Crystal & Space group & Theory & Result \\
\hline
CuHSe & Ama2 & PET-OMAD-S (machine-learned potential) & volume 14.2 Å³/atom \\
strontium nickel oxide Sr$_{3}$NiO & No. 221 & r2SCAN+SOC & density of states within about 0.2 eV of the Fermi level 0.530 states/eV per atom \\